DFT results

Compound, Symmetry, Theory, Result
monoclinic In₂Te₂BrCl, Pm, HSE06, theoretical min. direct gap 2.42 eV
tetragonal WOBr₄, I4, r2SCAN+rVV10, "lowest optic-mode frequency ω_opt,min 63 cm⁻¹; maximum zone-center phonon frequency with LO-TO splitting 841 cm⁻¹"